When the (110) facet of intermetallic Mg3ZrPt2 (space group No. 26) (7.4 Å thick) is calculated with DFT-HSE06 (remark: doubtful: it includes the strain energy of another functional's geometry), the surface energy is 1.40 J m-2.